Simulation summary

compound & case & method & remark & BE(C 1s) relative to E_vac of the surface prior to adsorption (single-line experimental calibration) [eV] \\
\hline
silanol-terminated SiO₂ (α-cristobalite, (101) face) with 4.9 single ≡Si–OH sites per nm² & C atom (in C10H31N5Ta; bonded to 3 H and N; one of 10 alike) of reacted Ta(NMe2)5 (turned into C10H31N5Ta (with H from the slab, on O)), surface coverage 0.61 nm⁻² & PBEsol ΔSCF on r2SCAN+rVV10 geometries & its lab check passed, but had no case like this; other products may be lower & 290.83 \\